Simulation summary

formula; space group; system; theory; result
TiTcGa; I4mm; (110) surface; DFT (r2SCAN); surface formation energy 2.20 J/m^2
In10Si2O19; Cmc21; -; HSEsol; formation energy per atom -1.80 eV/atom